Calculated properties

| Compound | Symmetry | System | Functional | Result |
|---|---|---|---|---|
| Be5Hf intermetallic | P6/mmm, #191 | [1-100]–[0001] shear strain: +3% | DFT (PBE) | mean distance to the nearest neighbour 2.216 Å; shortest distance from Hf to its first shell of neighbours 2.615 Å; longest distance from Hf to its first shell of neighbours 2.880 Å |
| HfPtS4 (hafnium platinum sulfide) | P2/m, #10 | uniaxial strain ∥ [001]: +1.6%, transverse dimensions constant | rev-vdW-DF2 | mean electron mass 0.44 electron masses |